DFT results

Within r²SCAN, the (010) surface plane of orthorhombic BeZnS2 (#33) is found to have an ionization potential of 6.6 eV.

The (110) surface plane of tetragonal Cu4Si5S8 (#119) was studied in r²SCAN, where its ionization potential equals 5.3 eV.

The (0001) surface plane of rhombohedral GaBeBO4 (#148) was studied in r²SCAN, where its ionization potential equals 6.9 eV.

Within r²SCAN, the (001) surface of Rb2Sn2O3 (Pmmn) is found to have an ionization potential of 3.4 eV.